Simulation summary

## Co$_{8}$Pt in #139, uniaxially strained by -0.5% along [110]
PBEsol results
atomic volume: 11.0 A^3/atom

## C15 TaCo$_{2}$ in #227
PBEsol+SOC results
average DOS within approximately ±0.2 eV of the Fermi level: 1.453 states/eV per atom
largest local magnetic moment (spin contribution): 0.365 Bohr magnetons
magnitude of the largest atomic orbital magnetic moment: 0.029 Bohr magnetons

## AuSi$_{4}$Sb$_{2}$ in #12, (001) biaxial strain, ε = +2%
r2SCAN+SOC results
average DOS within approximately ±0.2 eV of the Fermi level: 0.348 states/eV per atom

## NiTeBr in #160
r2SCAN+rVV10 results
remark: doubtful: a missing or small moment may come from starting with too little spin, or none
formation energy per atom: -0.39 eV/atom

## monoclinic ferrocene (C$_{10}$H$_{10}$Fe), under 4 GPa pressure
optB88-vdW results
calculated energy gap: 2.64 eV

## V3NiN in Pm-3m
BEEF-vdW results
atomic volume: 11.7 A^3/atom

## CaGeTe2 in Fd-3m
PET-OMAD-S (machine-learned potential) results
Hill shear modulus: 27.78 GPa
Young's modulus (Voigt–Reuss–Hill average): 68.42 GPa
largest normal-mode wavenumber at the simulation cell's Brillouin-zone center: 201.8 cm-1
relative energy vs. R-3m ordering: -0.391 meV/atom
polycrystalline Poisson's ratio ν (Hill average): 0.232
isotropic aggregate V$_{P}$: 3.878 km s⁻¹

## C15 YCo$_{2}$, (111) biaxial strain, ε = +0.8%
mBEEF results
total magnetic moment per atom: 0.60 μB per atom
experimental value: unstrained YCo2 (amorphous): saturation moment per atom 1.07 μB (approximate, moment per Co atom)